First-principles data

Within HSE, the (100) surface of Al4PAs2Sb in I-42m (8.6 Å film) is found to have a calculated smallest direct gap of 0.725 eV. Within N12-SX, Na2CdTiO4 in I-4 is found to have a calculated smallest direct gap of 5.048 eV.